Computed values

ZrB2P2 in P-6m2, no. 187 by r2SCAN → net moment 0.00 μB per atom
barium monoferrite (BaFe2O4) in Cmc21, no. 36 by HSE06 → calculated band gap 4.68 eV
praseodymium cadmium antimonide Pr2Cd3Sb4 in Pc, no. 7 by r2SCAN+rVV10 → volume 30.7 Å³ per atom
zinc gallium oxide ZnGa2O2 in P21/m, no. 11 by r2SCAN → volume 12.9 Å³ per atom
francium bismuth hydride Fr2BiH in I4mm, no. 107 by r2SCAN+rVV10 → density 5.36 g/cm³, energy above competing phases 35 meV/atom
Li3Y3SnF16 in P-4 by r2SCAN → density 4.23 g/cm³, energy above competing phases 42 meV/atom, cohesive energy 5.24 eV/atom
strontium zinc titanium nitride Sr2Zn2TiN4 in P21, no. 4 by r2SCAN → density 5.12 g/cm³, energy above competing phases 36 meV/atom, cohesive energy 4.29 eV/atom
zinc nickel oxide ZnNi4O8 in R-3m, no. 166 by r2SCAN+U → calculated band gap 0.29 eV
calcium ruthenium germanide CaRuGe2 in P21/m, no. 11, no spin by r2SCAN → volume 19.8 Å³ per atom
CaSi2B2O8 in P-1, no. 2 by r2SCAN → bulk modulus 169 GPa [measured: CaSi2B2O8 (danburite, Pnma): bulk modulus = 113.6 GPa (single crystal, isothermal, K' fixed at 4, single-crystal X-ray diffraction)]
MgCuAl4 intermetallic in Cmcm, no. 63 by r2SCAN → energy of formation -0.08 eV per atom
nickel copper gold selenide NiCuAuSe in Cmcm, no. 63 by r2SCAN+rVV10 → volume 17.2 Å³ per atom